Simulation summary

Within HISS, interstitial H in amorphous InGaZnO4 of low density (5.53 g/cm³) (168-atom sample no. 2, Fermi level at the conduction band minimum, against ½H2) (remark: a learned potential made the glass; the activation energy is too high, to judge by measurements) is found to have a ΔEf(min) + ΔEm(long-range) for charge state +1 of 0.83 eV.